B2GP-PLYP-D3(BJ)//ωB97X-D3(BJ) run on the gas-phase dissociative ionization e⁻ + MnMe(CO)3 → Mn(CO)3 + CH3⁺ + 2 e⁻ (remark: not checked against measurements; a ground state's spin is unsure; spin-contaminated) finished: thermochemical threshold energy at 0 K = 12.77 eV
r²SCAN+rVV10 run on Pca2₁ ZrO₂ with 18.8% Ce on the cation sites, stress-free, one quasi-random Zr26Ce6O64 cell, single domain, axis 1 the long one and 3 along the polarization as counted from fluorite (remark: not checked against measurements) finished: piezoelectric constant d33 = -3.1 pm/V, piezoelectric constant d31 = -0.6 pm/V, piezoelectric constant d32 = -3.0 pm/V, piezoelectric constant d15 = -1.4 pm/V, piezoelectric constant d24 = 10.0 pm/V, piezoelectric constant d33,f of a clamped film (along c) = -4.36 pm/V
DFT (PBEsol) run on CoSi₂ (cobalt disilicide), (553) surface, fluorite structure, unreconstructed, terrace ending in a whole Si-Co-Si layer, vicinal to (111), lowest-energy edge termination in PBEsol at midway chemical potentials, whose least coordinated atom is Co with 6 neighbours, stoichiometric (remark: not checked against measurements) finished: surface energy = 1.90 J/m2
rev-vdW-DF2 run on 4H-SiC(0001) with 1 ML of H atop the surface Si atoms, band of the Si-H stretch of SiH bonded to three C (5 modes per cell) at the reacting site before the step Si-H* + MoO2Cl2 → Si-MoO2Cl* + HCl, 1.0 nm² cell finished: harmonic wavenumber (intensity-weighted mean) = 2119 cm-1
r²SCAN ΔSCF on r²SCAN+rVV10 geometries run on gaseous 1,3-diisopropyltriazene (Htriaz), N atom (bonded to N and C), isolated molecule finished: core-level N 1s binding energy (from the vacuum level, calibrated to one measured line) = 404.38 eV, core-level N 1s binding-energy shift (relative to N bonded to 3 H in gaseous NH3) = -1.14 eV, initial-state part of the N 1s shift (relative to N bonded to 3 H in gaseous NH3) = 0.89 eV, final-state (screening) part of the N 1s shift (relative to N bonded to 3 H in gaseous NH3) = -2.03 eV
HSE06 hybrid DFT run on α-quartz SiO2 (space group P3221), Hf on Si's site next to a vacancy of O, charge -1, spin 1/2, about C1 symmetry, nucleus: O with 2 Si at 1.59 to 1.68 Å, 3.82 Å from the atom with the most spin (remark: a lower, rearranged state exists) finished: principal ¹⁷O hyperfine value (smallest in size) = -22.9 MHz, principal ¹⁷O hyperfine value (middle in size) = -23.6 MHz, principal ¹⁷O hyperfine value (largest in size) = -29.9 MHz, core-polarization part of the isotropic ¹⁷O hyperfine coupling = 1.03 MHz
HSE06 hybrid DFT run on wurtzite gallium nitride, V_N-Fe_Ga complex, charge +1, spin 5/2, about Cs symmetry, nucleus: Fe with 3 N at 1.93 to 1.94 Å, part of the defect and with the most spin finished: net spin on the atom (in its Voronoi cell) = 4.079 electrons, net s spin on the atom (in its PAW sphere) = 0.024 electrons, net p spin on the atom (in its PAW sphere) = 0.085 electrons, net d spin on the atom (in its PAW sphere) = 3.862 electrons
BEEF-vdW on rev-vdW-DF2 geometries run on adsorbate-free monoclinic WO₃(001) surface, ordered monolayer of the amine C6H7N (R-NH2 → RNH2*, R = phenyl), 3.69 molecules per nm², 2 per cell (remark: this kind of calculation missed its lab check; such changes were mostly too negative) finished: change in work function on coating (the step in the vacuum level, with no band bending) = -1.68 eV
HISS run on nitrogen-incorporated SiO₂ on Si(001), Si dangling bond (backed by three Si, a model of the Pb1 centre) with added H near the interface, 0.6 Å into the Si from interface 2 (remark: one site in one model; a lower structure may be missing; the same calculation in HSE06 missed its lab check) finished: passivation reaction energy (negative if exothermic) exchanging atoms with H2 molecules (Fermi level at mid-gap of Si) = -1.30 eV
r²SCAN+rVV10 run on N₂O/α-Al₂O₃(0001) (clean surface), coverage 0.73 per nm², intact finished: deformation energy of the surface = 0.12 eV, deformation energy of the adsorbate = 0.03 eV, interaction energy of the deformed adsorbate and surface = -0.85 eV, nonlocal dispersion term of the adsorption energy = -0.16 eV, zero-point energy change on adsorption = 0.03 eV, highest harmonic wavenumber of the adsorbate = 2382 cm-1
ωB97M(2)//PBE0-D3(BJ) run on gas-phase reaction TiCl3(OSiMe3) → TiCl3 + OSiMe3 (remark: not checked against measurements) finished: bond dissociation enthalpy at 298 K = 478.5 kJ/mol
PBEsol ΔSCF on r²SCAN+rVV10 geometries run on HfO₂(-111) (monoclinic, hydroxylated, 2.3 terminal OH nm⁻² + 2.3 bridging OH nm⁻²), C atom (bonded to 2 H, N and C) of intact adsorbed BuNH2, coverage 0.76 per nm² (remark: not checked against measurements) finished: core-level C 1s binding-energy shift (relative to C bonded to 2 H, N and C in gaseous BuNH2) = -0.29 eV
r²SCAN on r²SCAN+rVV10 geometries run on β-Si₃N₄(0001) surface with 6.0 NH₂ and 6.0 NH groups per nm², intact adsorbed Al(NMe2)3, coverage 0.67 per nm² finished: shift of the vacuum level by the adsorbate (relative to the adsorbate-free surface) = 0.93 eV
HSE06 hybrid DFT run on interstitial H₂ in amorphous InGaZnO_x (In:Ga:Zn = 1:3:2), mean over sites beside voids (remark: a learned potential made the glass; not checked against measurements) finished: lowest single-hop barrier (charge 0, from H2 to one H on metal and a hydroxyl) = 0.81 eV, lowest single-hop barrier (charge 0, H2 moves to another place) = 0.94 eV
r²SCAN ΔSCF on HSE06 geometries run on Si₄O₅N₂ on (001) silicon, O atom (bonded to 2 Si at 1.63 to 1.65 Å with an angle of 121°; 3.4 Å from the defect's centre; 1.8 Å into the Si from the interface) at a Si dangling bond (backed by three Si, a model of the Pb1 centre) (charge 0; spin moment 1 μB; 1.1 Å into the Si from the interface) in a stack (remark: atoms' shifts narrowly missed their lab check; one small model of the interface; the mean of any spin-split line; includes this model's interface dipole) finished: core-level O 1s binding-energy shift (relative to the mean line inside the amorphous Si4O5N2 without the defect) = -1.48 eV
ωB97M(2)//PBE0-D3(BJ) run on the gas-phase reaction Pt(acac)2 → Pt(acac) + acac, acac: acetylacetonate (remark: not checked against measurements) finished: reaction enthalpy at 298 K = 480.4 kJ/mol